Calculated properties

Calculations on Mo on In's site next to a vacancy of In in bixbyite In2O3 [Ia-3] (charge 0, on the In site with 6 O at 2.18 Å and the In site with 6 O at 2.13 to 2.23 Å) with DFT (r2SCAN) yield a net atomic charge from Bader analysis for one O atom 1.4 Å from the center of the defect of -1.01 e, a net atomic charge from Bader analysis for one O atom 1.5 Å from the center of the defect of -1.14 e, an O Bader charge averaged over 2 atoms of the type with the lower signed value among 2 types 2.8 Å from the defect center of -1.25 e, a Bader charge of one O atom 2.8 Å from the defect center (higher value of the 2 types at that distance) of -1.15 e, a net atomic charge from Bader analysis for one In atom 2.9 Å from the center of the defect of 1.92 e and a net atomic charge from Bader analysis for one In atom 3.0 Å from the center of the defect of 1.92 e.

With CCSD(T)//ωB97X-D3(BJ), we obtain for the gas-phase protolysis TaBr2F3 + HF → TaBrF4 + HBr (remark: the same calculation in ωB97M-V missed its lab check on activation energies; its basis overbinds saddles with such heavy atoms, so the barrier is probably too low) an enthalpic barrier at 298 K from infinitely separated reactants along the singlet reaction path of -12.0 kJ/mol.

Calculations on the aqueous cleavage of the Si-O bond of Si(OSiH3)2Cl-OSiH3 (a cluster model of SiO2) by water (helped by H3PO4) (3 further explicit waters, etchant at 1 mol/L, associative path) with ωB97M-V/SMD//B3LYP-D4 (remark: this method missed its lab check; a structure keeps a stray imaginary mode) yield a Gibbs free energy barrier at 25 °C (largest rise from the reactants or any preceding minimum) of 70.5 kJ/mol, a log10 k (Eyring, per bond, k in s⁻¹, 25 °C, 1 M etchant) of 0.4 and a log10 of the bimolecular Eyring rate constant per bond (L mol⁻¹ s⁻¹, 25 °C, dilute limit) of 0.4.

With B2GP-PLYP-D3(BJ)//ωB97X-D3(BJ), we obtain for gaseous BMe2(Me-amd) (name: (N,N'-dimethylacetamidinato)dimethylborane) (remark: not checked against measurements) a vertical ionization energy of 8.10 eV and an IP_ad of 7.74 eV.

With harmonic transition-state theory on rev-vdW-DF2, we obtain for the dissociation of adsorbed Ni(CH₂CHCH₂)₂ into adsorbed Ni(CH₂CHCH₂) and CH₂CHCH₂ on Si-terminated NiSi₂(111) with 7.8 preadsorbed H atoms per nm² (1.15 nm² cell) (remark: this method missed its lab check on clean surfaces' barriers; the layer rearranges into a higher form than its reference, and a lower one may exist; may be too fast, as any rise to the separated fragments isn't counted) a log10 of the forward rate coefficient in s⁻¹ at 200 °C of 9.9, a log10 of the forward rate coefficient in s⁻¹ at 300 °C of 10.5 and a log10 of the forward rate coefficient in s⁻¹ at 400 °C of 11.0.

Calculations on an extra Sn atom in phosphosilicate glass with one P to eight Si (charge 0, mean over cells) with DD-PBE0 on r2SCAN geometries (remark: not checked against measurements; the glass is a bond-switching model; an electronic state is unsure; a lower path may be missing) yield a barrier to diffuse 10 Å from its lowest-energy site of 3.36 eV.

Calculations on Na on Zn's site next to a vacancy of Zn in zinc-blende ZnS [F-43m] (in its lowest form at each charge) with hybrid DFT (HSE06) (remark: the pair may not be bound; not checked against measurements) yield a lowest principal value of the elastic dipole tensor for q = -3, E_F = E_VBM (positive = expansive) of 2.0 eV, an intermediate principal value of the force dipole tensor (elastic dipole, positive for dilation of the crystal) in the -3 charge state, E_F at the valence band top of 3.3 eV and a P_1 in the -3 charge state for E_F = E_v (elastic dipole principal values ordered P_1 ≥ P_2 ≥ P_3, positive for dilatation of the crystal) of 4.1 eV.

With DD-PBE0 on HSE06 geometries, we obtain for the Ca-B pair (Ca_Ga–B_Ga) in GaN (charge 0, spin 1/2, about Cs symmetry, nucleus: Ga with 4 N at 1.95 Å, 3.46 Å from the atom with the most spin) a ⁶⁹Ga quadrupolar coupling constant C_Q of 1.32 MHz and an integrated spin magnetization in the atom's Voronoi volume of -0.002 electrons.